When Ga$_{3}$InSbAs$_{3}$ in Amm2 is calculated with SevenNet-0 (machine-learned potential) (remark: without LO-TO splitting), the highest phonon wavenumber at q = 0 (without LO–TO splitting) is 211 cm^-1.
We ran rVV10 on SnHf$_{2}$S$_{2}$Se$_{4}$ in P3m1 (remark: without LO-TO splitting) and found that its highest phonon wavenumber at q = 0 (without LO–TO splitting) is 307 cm^-1.
When BiTeF in R$\bar{3}$m is calculated with PET-MAD-S 1.6 (machine-learned potential) (remark: without LO-TO splitting), the highest phonon wavenumber at q = 0 (without LO–TO splitting) is 379 cm^-1.
We ran rVV10 on AgF in I4/mmm (on the lattice of HgF) (remark: without LO-TO splitting) and found that its highest phonon wavenumber at q = 0 (without LO–TO splitting) is 205 cm^-1.
We ran GFN1-xTB (tight binding) on Al$_{3}$GaAs$_{2}$PSb in Pm (-1% biaxial strain in the (001) plane) (remark: without LO-TO splitting) and found that its highest phonon wavenumber at q = 0 (without LO–TO splitting) is 415 cm^-1.
When GePtS$_{3}$Se in C2/m is calculated with PET-OMAD-S (machine-learned potential) (remark: without LO-TO splitting), the highest phonon wavenumber at q = 0 (without LO–TO splitting) is 338 cm^-1.
We ran PET-MAD-S 1.6 (machine-learned potential) on In$_{2}$NaClBr$_{2}$ in I4/mmm (remark: without LO-TO splitting) and found that its highest phonon wavenumber at q = 0 (without LO–TO splitting) is 231 cm^-1.
When CdSiN2 in I-42d (at 6 GPa) is calculated with PET-OMAD-S+D3(BJ) (machine-learned potential) (remark: without LO-TO splitting), the highest phonon wavenumber at q = 0 (without LO–TO splitting) is 932 cm^-1.
When Ba2AgO2I in R-3m is calculated with PET-OMAD-S (machine-learned potential) (remark: without LO-TO splitting), the highest phonon wavenumber at q = 0 (without LO–TO splitting) is 535 cm^-1.
We ran r2SCAN meta-GGA on AlCoVLi in F$\bar{4}$3m (-2.4% biaxial strain in the (001) plane) (remark: without LO-TO splitting) and found that its highest phonon wavenumber at q = 0 (without LO–TO splitting) is 554 cm^-1.
We ran r2SCAN meta-GGA on Al$_{3}$InSb$_{4}$ in Pmm2 (+0.8% uniaxial strain along [100]) (remark: without LO-TO splitting) and found that its highest phonon wavenumber at q = 0 (without LO–TO splitting) is 328 cm^-1.
When HfReSn2S8 in C2/m is calculated with HSE06 hybrid DFT (remark: without LO-TO splitting), the highest phonon wavenumber at q = 0 (without LO–TO splitting) is 366 cm^-1.
When Al$_{5}$NiY in P4/mmm is calculated with MACE-MPA-0 (machine-learned potential) (remark: without LO-TO splitting), the highest phonon wavenumber at q = 0 (without LO–TO splitting) is 355 cm^-1.
When SrMgAu2Si2 in P-3m1 is calculated with HSE06 hybrid DFT (remark: without LO-TO splitting), the highest phonon wavenumber at q = 0 (without LO–TO splitting) is 280 cm^-1.
We ran PET-OMAD-S (machine-learned potential) on CMo$_{2}$ in P$\bar{3}$m1 (-0.75% biaxial strain in the (10-10) plane) (remark: without LO-TO splitting) and found that its highest phonon wavenumber at q = 0 (without LO–TO splitting) is 659 cm^-1.
We ran r2SCAN meta-GGA on Zn$_{4}$Pt$_{3}$Pd in P4/mmm (remark: without LO-TO splitting) and found that its highest phonon wavenumber at q = 0 (without LO–TO splitting) is 216 cm^-1.